We ran r2SCAN+rVV10 on P21/c HfO2 with 6.25% of the cations replaced by La, charge-balanced by O vacancies at 1.56% site concentration (clamped to the polar phase's (001) plane at 0% biaxial strain, in its own lowest orientation, one quasi-random Hf30La2O63 cell) (remark: not checked against measurements) and found that its min(apc, bpc, cpc) is 5.043 Å, its intermediate pseudo-cubic cell parameter is 5.261 Å and its longest pseudocubic axis is 5.263 Å.